Crystal	Symmetry	Case	Functional	Remark	Surface energy γ [J/m^2]
Y2Pd6Sb3 (10-10) surface	P-62m, no. 189	13.1 Å thick film	TM	doubtful: it includes the strain energy of another functional's geometry	1.0
GaAl2N3 (100) surface	C2/m, no. 12	12.3 Å thick film	HSE06	-	1.2